Simulation summary

bilayer of PtSSe (S-Pt-Se from the bottom) sliding from AbC AbC to AbC BcA stacking, stacking sequence read from the bottom up, capital letters denote anions / r2SCAN+rVV10 (remark: not checked against measurements) / magnitude of the electrostatic potential step across a lone PtSSe layer on this lattice 0.737 V / change in the electrostatic potential step (vacuum above minus below) 78.0 mV / switchable 2D polarization (half the magnitude of the change in the vertical dipole per area) 0.345 pC/m / interlayer binding energy (in AbC AbC stacking) 20.39 meV/Å² / sliding barrier (out of AbC AbC stacking) 32.97 meV per unit cell / sliding barrier per area (out of AbC AbC stacking) 2.927 meV/Å²